- wakefieldite (YVO$_4$): PBEsol mean electronic relative permittivity 4.319, long-wavelength refractive index (mean over directions) 2.078, birefringence (extraordinary less ordinary index) 0.210 [experimental value: refractive index = 1.97 (at 800 nm), size of the birefringence = 0.2225 (single crystal, at 633 nm, 298 K)]
- Li$_8$S$_3$O (Pm$\bar{3}$m): PBE mean electronic relative permittivity 3.787
- NaNbO$_3$ (sodium niobium oxide) (R3c): PBEsol mean electronic relative permittivity 5.422, long-wavelength refractive index (mean over directions) 2.329, birefringence (extraordinary less ordinary index) -0.065
- Ba$_2$SnTiO$_6$ (barium tin titanium oxide) (P4mm): PBE mean electronic relative permittivity 5.078, long-wavelength refractive index (mean over directions) 2.253, birefringence (extraordinary less ordinary index) -0.080
- CsHF2 (I4/mcm): LDA mean electronic relative permittivity 2.276, long-wavelength refractive index (mean over directions) 1.509, birefringence (extraordinary less ordinary index) 0.005
- Au4Br3Cl (Imm2): PBEsol mean electronic relative permittivity 5.742, long-wavelength refractive index (mean over directions) 2.396
- MgSc$_2$N$_2$F$_2$ (F$\bar{4}$3m): PBE mean electronic relative permittivity 4.177, long-wavelength refractive index (mean over directions) 2.044, birefringence (extraordinary less ordinary index) 0.000
- TiSiN2O (Cc): PBEsol mean electronic relative permittivity 4.825, long-wavelength refractive index (mean over directions) 2.196
- AlB$_3$P$_4$ (P$\bar{4}$3m): PBE (remark: doubtful) mean electronic relative permittivity 9.805, long-wavelength refractive index (mean over directions) 3.131
- Sc$_3$In$_2$GaN$_6$ (scandium indium gallium nitride) (P3m1): PBEsol (remark: doubtful) mean electronic relative permittivity 7.230
- Hf$_3$TiO$_8$ (hafnium titanium oxide) (Immm): PBEsol mean electronic relative permittivity 5.429, long-wavelength refractive index (mean over directions) 2.330
- Na$_3$InCo$_2$O$_6$ (sodium indium cobalt oxide) (C2/m): PBEsol (remark: doubtful) mean electronic relative permittivity 6.528, long-wavelength refractive index (mean over directions) 2.555
- ilmenite MgSnO$_3$: PBEsol mean electronic relative permittivity 3.869, long-wavelength refractive index (mean over directions) 1.967, birefringence (extraordinary less ordinary index) -0.092
- Mg$_4$SnGeSi$_2$N$_8$ (P1): r2SCAN mean electronic relative permittivity 4.553, long-wavelength refractive index (mean over directions) 2.134
- Na$_4$BrCl$_3$ (Pm$\bar{3}$m): PBE mean electronic relative permittivity 2.569, long-wavelength refractive index (mean over directions) 1.603, birefringence (extraordinary less ordinary index) 0.000
- KNaTaNbO$_6$ (Pmmm): PBEsol mean electronic relative permittivity 5.855, long-wavelength refractive index (mean over directions) 2.420